Simulation summary

crystal  system  method  remark  potential energy relative to the slab at rest and the projectile at infinity [eV]
α-cristobalite SiO2(101) with 4.9 single silanols per nm², after adding 2.5 HCl per nm²  one impact of a neutral 50 eV Ar atom, incident along the normal, on a line that passes 1.64 Å from O 0.3 Å below the top and 1.97 Å from H at the top, slab at 0 K, at the moment of the greatest force on the projectile  DFT (r2SCAN)  not checked against measurements; one trajectory, not a mean  22.18